Calculations on As<sub>2</sub>Se<sub>3</sub>(010) with a BaSnO<sub>3</sub>(100) overlayer with r²SCAN+rVV10 with HSE06 band edges yield a valence band step from As<sub>2</sub>Se<sub>3</sub> to BaSnO<sub>3</sub> of -1.08 eV and a conduction band step from As<sub>2</sub>Se<sub>3</sub> to BaSnO<sub>3</sub> of -0.46 eV.

Calculations on Pnma IrGe(011) on Im-3m K(110) with r²SCAN+rVV10 yield a work per unit area to separate the interface into two free surfaces of 1.24 J/m², a shortest interatomic distance across the interface of 3.15 Å and a contact potential difference Φ(IrGe) − Φ(K) of 2.39 eV.

Calculations on PtSi(110)/Si(111) interface with B substituted for Si (1.3×10¹⁴ cm⁻²) with r²SCAN (remark: an idealized interface; this method failed its lab check) yield an energy change on moving the impurity from the main interface site to the Si site in the bulk of PtSi of 1.11 eV.

With r²SCAN+rVV10 with dielectric-dependent hybrid r²SCAN band edges, we obtain for GaP(110) with a GaAs(110) overlayer a valence band step from GaP to GaAs of 0.58 eV.

Calculations on P-4m2 InGaP2(001) [zincblende (100)] on I-42d MgGeP2(001) with r²SCAN+rVV10 with dielectric-dependent hybrid r²SCAN band edges (remark: not checked against measurements) yield a valence band step from MgGeP<sub>2</sub> to InGaP<sub>2</sub> of 0.33 eV and a conduction band step from MgGeP<sub>2</sub> to InGaP<sub>2</sub> of -0.04 eV.

With r²SCAN+rVV10, we obtain for CuZn(110) on YB6(111) (calcium hexaboride structure) a reversible work per unit area to separate the interface into two free surfaces of 1.66 J/m², an effective work of adhesion min(W<sub>sep</sub>, 2γ_metal) of 1.66 J/m², an equilibrium wetting angle θ<sub>eq</sub> of 88 ° and an interface spacing of 1.72 Å.

Calculations on the MgNb–SiO<sub>2</sub> interface with r²SCAN with HSE06 band edges (remark: a learned potential made the glass; doubtful) yield a p-type Schottky barrier of 5.741 eV.

With r²SCAN with HSE06 band edges, we obtain for HfN on InP(110) (remark: this method failed a lab check: a barrier's change between two contacts on one III–V crystal; this method failed a lab check: a barrier's change between two nitrides or other such compounds on Si or Ge) an n-type Schottky barrier of 0.32 eV and a p-type Schottky barrier of 1.02 eV.

Calculations on amorphous Sc0.9P0.1O1.6 on GaN with dielectric-dependent PBE0 (remark: a learned potential made the glass) yield a calculated band-gap energy of the gate insulator of 6.356 eV.

Calculations on LaSi/Si(110), with interfacial Zr with r²SCAN yield an areal energy density of the interface of 0.20 J/m².

Calculations on monolayer SnSe2 on HfN(100) with r²SCAN+rVV10 (remark: the sheet didn't stay whole) yield an energy per unit area to separate the interface into unrelaxed slabs of 2.939 J/m², an interface distance d of 2.573 Å, a WF of the contact of 2.280 eV and a vacuum level shift on adding the 2D layer of 2.770 eV.

Calculations on Ge in place of Si at the interface of TiC(111) on 4H-SiC(000-1) (3.05×10¹⁴ per cm²) with HSE06 (remark: an idealized interface; the same calculation in r2SCAN failed its lab check on Si and Ge) yield a segregation energy E<sub>seg</sub> referenced to 4H-SiC bulk (negative = favors interface) of 0.03 eV and a change in n-type Schottky barrier height (doped − undoped) of -0.02 eV.

With r²SCAN+rVV10 with HSE06 band edges, we obtain for LiCl(100) with a hexagonal CuI(11-20) overlayer a valence band step from LiCl to CuI of 2.31 eV and a conduction band step from LiCl to CuI of -2.99 eV.

With r²SCAN+rVV10 with HSE06 band edges, we obtain for 1L-MoSTe/1L-WSTe (remark: this method failed a lab check: barrier for holes) a valence band step from MoSTe to WSTe of 0.132 eV.

With r²SCAN+rVV10 with HSE06 band edges, we obtain for CdGeAs<sub>2</sub>(110) with a ZnSnAs<sub>2</sub>(110) overlayer (remark: not checked against measurements) a valence band step from CdGeAs<sub>2</sub> to ZnSnAs<sub>2</sub> of 0.02 eV and a conduction band step from CdGeAs<sub>2</sub> to ZnSnAs<sub>2</sub> of 0.21 eV.

Calculations on the crystalline Ir<sub>3</sub>Ru–ZrO<sub>2</sub> interface, with 4.5 O/nm² at the interface with r²SCAN (remark: a learned potential made the glass) yield a metal work function after separation from the dielectric of 6.129 eV and a work per unit area to separate the interface without relaxation of 2.044 J/m².

Calculations on the PdF<sub>4</sub>(110)/tetragonal ZrO<sub>2</sub>(101) interface with r²SCAN+rVV10 yield a work per unit area to separate the interface into two free surfaces of 1.21 J/m², a shortest interatomic distance across the interface of 2.16 Å and a potential step due to the interface dipole of 2.07 eV.

Calculations on LaTe/Ga<sub>2</sub>AsP(001) with r²SCAN yield an areal energy density of the interface of 0.15 J/m².

With r²SCAN+rVV10, we obtain for P-3m1 Ti2O(0001) on Fd-3m ZnGa2O4(111) a shortest interatomic distance across the interface of 1.99 Å and a potential step due to the interface dipole of 2.80 eV.

With r²SCAN+rVV10, we obtain for the LaTe(100)/Cr<sub>3</sub>C<sub>2</sub>(100) interface a work per unit area to separate the interface into two free surfaces of 2.02 J/m², a shortest interatomic distance across the interface of 2.31 Å and a contact potential difference Φ(LaTe) − Φ(Cr<sub>3</sub>C<sub>2</sub>) of -1.57 eV.

With r²SCAN+rVV10, we obtain for Tl(0001) deposited on Hf-terminated SrHfO<sub>3</sub>(010) (orthorhombic perovskite structure) an interface spacing of 2.64 Å.

With r²SCAN+rVV10, we obtain for the Sn(110)/Te(10-10) interface (remark: this method failed a lab check: work of separation) a work per unit area to separate the interface into two free surfaces of 0.68 J/m².

With r²SCAN with HSE06 band edges, we obtain for NbRh<sub>3</sub>/6H-SiC(0001) (remark: this method failed its lab check) an n-type Schottky barrier of 1.59 eV and a p-type Schottky barrier of 1.32 eV.

With r²SCAN+rVV10 with HSE06 band edges, we obtain for Al<sub>5</sub>C<sub>3</sub>N(0001) with an AlGaAs<sub>2</sub>(112) [zincblende (110)] overlayer a valence band step from Al<sub>5</sub>C<sub>3</sub>N to AlGaAs<sub>2</sub> of -0.06 eV and a conduction band step from Al<sub>5</sub>C<sub>3</sub>N to AlGaAs<sub>2</sub> of -0.61 eV.

Calculations on Sc<sub>3</sub>FeC<sub>4</sub>/GaN(10-10) with r²SCAN yield an areal energy density of the interface of 0.72 J/m².

Calculations on crystalline Pt3Nb on amorphous Al2O3 with 2 O/nm² between them with r²SCAN (remark: a learned potential made the glass; this method failed its lab check) yield an effective work function of the metal on the dielectric of 5.451 eV.

Calculations on the AlO<sub>2</sub>H(100)/La<sub>2</sub>SiO<sub>5</sub>(010) interface with r²SCAN+rVV10 yield a work per unit area to separate the interface into two free surfaces of 0.82 J/m², a shortest interatomic distance across the interface of 1.74 Å and a potential step due to the interface dipole of 0.91 eV.

Calculations on WSTe on ZrS2 with r²SCAN+rVV10 with HSE06 band edges (remark: unreliable, as it has next to no gap) yield a conduction band step from ZrS<sub>2</sub> to WSTe of 1.446 eV.

Calculations on Co(0001) deposited on TaN-terminated Ta<sub>2</sub>N(−12−11) (ε-Fe2N structure) with r²SCAN+rVV10 (remark: this method failed its lab check) yield a reversible work per unit area to separate the interface into two free surfaces of 4.28 J/m², an effective work of adhesion min(W<sub>sep</sub>, 2γ_metal) of 4.28 J/m² and an equilibrium wetting angle θ<sub>eq</sub> of 47 °.

Calculations on the LiGa(111)/hexagonal Co(0001) interface with r²SCAN+rVV10 yield a work per unit area to separate the interface into two free surfaces of 1.98 J/m², a shortest interatomic distance across the interface of 2.45 Å and a contact potential difference Φ(LiGa) − Φ(Co) of -2.07 eV.

Calculations on Pca21 HfO2(110) on P4mm BaTiO3(110) with r²SCAN+rVV10 yield a work per unit area to separate the interface into two free surfaces of 2.04 J/m², a shortest interatomic distance across the interface of 1.94 Å and a potential step due to the interface dipole of 0.78 eV.

Calculations on ZnSiAs<sub>2</sub>(101) with a CuInS<sub>2</sub>(101) overlayer, lattice match 2 with HSE06 (remark: this method missed its lab check) yield a valence band step from ZnSiAs<sub>2</sub> to CuInS<sub>2</sub> of 0.01 eV and a conduction band step from ZnSiAs<sub>2</sub> to CuInS<sub>2</sub> of -0.49 eV.